Co2ZrGe2 [I4/mmm], (100) surface, 7.5 Å film
functional: r2SCAN-L
DOS near E_F (about ±0.2 eV): 1.090 states/eV per atom